At the r2SCAN+D3(BJ)-ATM+SOC level, a neutral N vacancy (site 2 of 3) in In6N5As [Cm] (36-atom cell, from the pure elements) (remark: doubtful: it includes the strain energy of another functional's geometry) shows an E_form of 1.34 eV. According to DFT-r2SCAN, a substitutional S impurity at the Te site (S_{Te}) in triclinic Hf3Te [P1, No. 1] (substituted fraction x = 1/8) has a near-Fermi-level density of states (DOS, window half-width ≈ 0.4 eV) of 0.600 states/eV per atom. According to DFT-r2SCAN, a neutral Ge-on-Sn antisite defect (Ge_{Sn}) in monoclinic Sn2Si4C5Ge [P2, No. 3] (pure-element reservoirs, 24-atom supercell) has an E_form of -0.82 eV. At the BEEF-vdW level, monoclinic CrW5B8 [C2, No. 5] (remark: doubtful: it includes the strain energy of another functional's geometry) shows a mixing enthalpy with respect to Immm Cr3B4 and Immm W3B4 of -0.951 meV per atom. According to rev-vdW-DF2, a sheet of CuBr2 [C2/m] (1 layer) has an E_vac − EF of 6.13 eV. At the DFT-r2SCAN level, cubic Sc2Ir6B [Fm-3m, No. 225] (remark: doubtful) shows a near-Fermi-level density of states (DOS, window half-width ≈ 0.4 eV) of 0.410 states/eV per atom. At the DFT-r2SCAN level, a substitutional La impurity at the Ba site (La_{Ba}) in orthorhombic BaPdNiO4 [Imma, No. 74] (substituted fraction x = 1/4) shows a doped-site bond distance d_avg, averaged over the 4 nearest neighbours of 2.319 angstrom and a ΔV/V (per-atom volumes) of -3.794 %. At the DFT-PBEsol level, a substitutional Co impurity at the Fe site (Co_{Fe}) in skutterudite EuFe4P12 (substituted fraction x = 1/8) shows an energy of substitution of -0.53 eV. According to DFT (LDA), hexagonal La2Cu6P3 [P-62m, No. 189] (remark: doubtful: it includes the strain energy of another functional's geometry) has a formation energy of -0.60 eV per atom. According to rev-vdW-DF2, a two-dimensional structure of triclinic PtTeCl2 [P-1, No. 2] (2-layer slab) has a VBM depth below vacuum of 6.91 eV. At the DFT-r2SCAN level, a neutral Al-on-Cr antisite (site 1 of 4) in Zr3Cr8Al [P3m1] (36-atom cell) shows a near-Fermi-level density of states (DOS, window half-width ≈ 0.4 eV) of 0.967 states/eV per atom. According to DFT-PBEsol, tetragonal PtAu3Pd2Cu6 [I4mm, No. 107] has a calculated Eg of 0.00 eV. According to OFR2, hexagonal YNi2Zn3 [P6/mmm, No. 191] has a near-Fermi-level density of states (DOS, window half-width ≈ 0.4 eV) of 0.595 states/eV per atom. According to rVV10, a two-dimensional structure of monoclinic Hf3Zr2S2Se8 [Cm, No. 8] (2-layer slab) has a CBM depth below vacuum of 5.22 eV. According to DFT-r2SCAN, a substitutional Ag impurity at the Pd site (Ag_{Pd}) in hexagonal Pd2Sn3 [P63/mmc, No. 194] (substituted fraction x = 1/12) has a unit cell dimension a of 4.374 angstrom, a length of lattice vector c of 13.12 angstrom, a doped-site bond distance d_avg, averaged over the 8 nearest neighbours of 2.859 angstrom and a ΔV/V (per-atom volumes) of 1.088 %. According to optB88-vdW, a neutral native O interstitial (O_{i}) in monoclinic LiSb3O8 [P21/c, No. 14] (pure-element reservoirs, 48-atom supercell) (remark: doubtful: it includes the strain energy of another functional's geometry) has an E_form of 2.17 eV. At the HISS level, a two-dimensional structure of monoclinic TiV2Se6 [C2/m, No. 12] (2-layer slab) (remark: doubtful: this k-mesh is coarse for a metal) shows an E_vac − EF of 6.21 eV. According to DFT-PBEsol, a neutral Zr-on-Sn antisite in Zr6MnSn2 [P-62m] (27-atom cell, from the pure elements) has an E_form of 1.92 eV. In experiments on Ta2O5 (phase not stated), the band gap is 3.9 eV. At the DFT-HSE06 level, orthorhombic tantalum pentoxide (Ta2O5) [Cmmm, No. 65] shows a calculated largest energy gap near the Fermi level of 3.572 eV and a calculated HOMO-LUMO gap of 3.572 eV. According to DFT-HSE06, a (001)-oriented film of Pt2Cu (ca. 11 Å thick, outermost platinum exchanged for aluminum) has a calculated Eg of 0.00 eV. At the DFT-HSE06 level, orthorhombic Mg4Ag2InGaS8 [Amm2, No. 38] shows a formation energy of -1.07 eV per atom. According to rMS-RPBEl, a substitutional Si impurity at the O site (Si_{O}) in zircon gadolinium vanadate (12.5% Si-doped) has a total magnetic moment per cell of 16 μ_B and a maximum local spin moment of 6.814 μ_B. According to r2SCAN+D3(BJ), a two-dimensional structure of trigonal PtSSe [P-3m1, No. 164] (2-layer slab) (remark: doubtful) has a VBM depth below vacuum of 6.23 eV. According to optPBE-vdW, monoclinic AlB3PSb3 [Pm, No. 6] has a near-Fermi-level density of states (DOS, window half-width ≈ 0.4 eV) of 0.198 states/eV per atom. According to DFT-PBEsol, Se substituting for O (site 2 of 2) in a sheet of Co2TeO3Cl2 (1 in 12) has a unit cell dimension a of 4.984 angstrom, a lattice parameter b of 6.535 angstrom, a thickness between the outermost atoms of 8.288 angstrom, a doped-site bond distance d_avg, averaged over the 3 nearest neighbours of 2.449 angstrom and a per-atom area change ΔA/A0 of 3.294 %. According to DFT-r2SCAN, a neutral native O interstitial (O_{i}) in rhombohedral SrInB2O6 [R-3, No. 148] (40 atoms per supercell) has a max. displacement of host atoms of 0.618 angstrom. According to DFT-HSE06, the (110) surface of orthorhombic HfSnS3Se [Imm2, No. 44] (5.2 Å thick) has a calculated Eg of 1.99 eV. According to PET-OMAD-S+D3(BJ) (machine-learned potential), orthorhombic Mg2GaPN4 [Pmn21, No. 31] has a Voigt–Reuss–Hill shear modulus of 81.62 GPa, an E_VRH of 210.6 GPa, a Hill-averaged Poisson ratio of 0.290, a polycrystalline longitudinal sound velocity of 8.370 km/s, a speed of sound (shear waves, polycrystal) of 4.549 km/s and a Debye temperature from elastic constants of 683.5 K. At the DFT-PBEsol level, Al substituting for In in Ca2Zn2In [P4/mbm] (1 in 6) shows an energy of substitution of 0.60 eV. At the DFT-r2SCAN level, the (11-20) surface of rhombohedral CdIn4Sb4S [R3m, No. 160] (4.5 Å thick) shows a VBM depth below vacuum of 5.11 eV. Experimentally, TiB2 (P6/mmm) has a = 3.03 Å. At the DFT-r2SCAN level, AlB2-type TiB2 [P6/mmm] shows a unit cell dimension a of 3.027 angstrom and a length of lattice vector c of 3.228 angstrom. According to PET-MAD-S 1.6 (machine-learned potential), tetragonal Pb4SnSSe4 [I4/m, No. 87] has a formation energy of -0.63 eV per atom.